Calculated properties

amorphous 2:1:2 indium-gallium-zinc oxide, In atom (bonded to 6 O; 3.31 Å from the defect) at an O vacancy holding two H (charge 0; as two H on metals; the missing O was bonded to 2 In, 1 Ga and 1 Zn; nearest metals Zn at 1.9 Å, In at 2.2 Å, Ga at 2.3 Å, In at 2.6 Å and Zn at 3.1 Å); r²SCAN (remark: not checked against measurements; a learned potential made the glass; includes a lasting rearrangement of the glass; with the core hole its sign may differ); initial-state In 1s core-level binding energy shift relative to the In average in the defect-free film: -0.09 eV; initial-state In 1s core-level shift (CLS) from the same atom's binding energy in the pristine structure: 0.12 eV
adsorbate-free Ru (0001) facet, Mo atom (in Cl2Mo; bonded to 2 Cl, and to 4 Ru of the surface) of the adsorbed product of the step MoCl3* → MoCl2* + Cl* (earlier: MoCl5 dissociates at its bond to Cl, then the fragment gives Cl to the face), coverage 0.99 × 10¹⁴ cm⁻²; r²SCAN on r²SCAN+rVV10 geometries (remark: the product may have lower forms); Bader charge on Mo in the ground state: 1.02 e; Bader charge of Mo with the core hole (hole charge included): 0.63 e; gain in QTAIM electron population of the adsorbate due to the core hole (exaggerates the charge transfer): 1.30
amorphous 4:2:3 indium-gallium-zinc oxide, O atom (bonded to 3 In and 1 Zn at 2.01 to 2.33 Å), defect-free, melt-quenched sample 1; r²SCAN (remark: such values missed their lab check; a learned potential made the glass); nuclear quadrupole coupling constant C_Q of ¹⁷O: 2.57 MHz; ηQ: 0.82
SiO2 on Si(110), Si atom (bonded to 3 Si at 2.37 to 2.53 Å; 2.0 Å from the defect's centre; 3.0 Å into the Si from the interface) at a Si vacancy (charge 0; 4.8 Å into the Si from the interface) in a stack; PBEsol ΔSCF on HSE06 geometries (remark: atoms' shifts narrowly missed their lab check; one small model of the interface; the frozen core made Si's shifts 12% too large in test molecules); Si 2p core-level shift (CLS) referenced to the same atom in the defect-free cell: 0.13 eV; Si 2p ΔBE, initial-state part (with defect minus without, same atom): 0.56 eV; screening part of the defect-induced Si 2p core-level shift (same atom, with vs. without the defect): -0.43 eV